First-principles data

Si DB with N_2O backbonding near the Si4O5N2/Si(001) interface, 4.1 Å into the amorphous Si4O5N2 from interface 1, total charge 0, reaction: Si-Cl + H2O → Si-OH + HCl | HISS (remark: one path at one site in one model; an end point may not be fully relaxed; not checked against measurements) | activation energy of the reverse reaction: 0.84 eV
Ru(0001) + 1.0 Cl nm⁻² (terrace), etch step *RuO3 + *Cl → RuO3Cl(g) (the Ru is an adatom, and takes Cl from the terrace), 1.01 nm² surface cell | rev-vdW-DF2//r2SCAN+rVV10 (remark: not checked against measurements; a higher saddle may lie on the way; a lower path may exist; a structure isn't fully relaxed; its electronic state is in doubt) | activation energy of the reverse reaction, measured from the adsorbed products: 0.44 eV
O vacancy near the SiO2/4H-SiC(11-20) interface, 0.0 Å into the amorphous SiO2 from interface 1, total charge 0, reaction: Si-Si + H2 → Si-H + H-Si | RPBE (remark: one path at one site in one model; may include a change elsewhere in the stack; not checked against measurements) | activation energy of the reverse reaction: 1.66 eV
bare Si(001)-(2×1) surface with rebonded SB steps, reaction SiH2Cl2(g) → SiHCl2* + H* (dissociative adsorption) at two neighbouring rebonded atoms at a step's foot (bare Si and bare Si), 4.73 nm² surface cell | RPBE//r2SCAN+rVV10 (remark: r2SCAN+rVV10 missed its lab check on barriers; a structure isn't fully relaxed; its electronic state is in doubt; the steps were kept buckled, though a level form with spins is lower in some methods) | reverse reaction barrier: 1.89 eV
N vacancy near the Si3N4/GaN interface, polar faces of GaN, 3.4 Å into the amorphous Si3N4 from interface 1, the Ga face, (0001), of GaN against Si3N4, total charge +2, reaction: H in the N vacancy → the vacancy + H on a nearby anion | HISS (remark: one path at one site in one model; not checked against measurements) | activation energy of the reverse reaction: 2.10 eV
NH2/NH-terminated β-Si3N4(0001) (6.0 and 6.0 nm⁻², respectively), etch step (*N)SiF3 + NH3(g) → *NH + SiF3(NH2)(g) (NH3 breaking the last Si-N back bond; once the site has reacted with 2 HF), 1.50 nm² surface cell | HSE06-D3(BJ)//r2SCAN+rVV10 (remark: r2SCAN+rVV10 missed its lab check on barriers; a higher saddle may lie on the way; the by-product is still bonded; the saddle covers only a later part of the step; the saddle covers only part of the step) | activation energy of the reverse reaction, measured from the adsorbed products: 0.69 eV
a Si dangling bond (backed by two Si and one Ge) near the interface of HfO2/SiO2 on Si0.75Ge0.25(001) strained to Si, 0.4 Å into the Si0.75Ge0.25 from interface 1, the upper (001) face of Si0.75Ge0.25 against SiO2, total charge +1, reaction: Si-H + H in a bond of the channel → bare Si + H2 | r2SCAN (remark: one path at one site in one model; the same calculation in HSE06 missed its lab check) | activation energy of the reverse reaction: 0.64 eV
a regular Al-O bond near the interface of amorphous Al2O3 on amorphous In3GaZn2O8, 2.8 Å into the amorphous Al2O3 from interface 2, total charge 0, reaction: Al-O + H2 → Al-H + H-O | HSE06 (remark: one path at one site in one model; the products have a lower arrangement; not checked against measurements) | activation energy of the reverse reaction: 0.13 eV | reaction energy, ΔE: 0.44 eV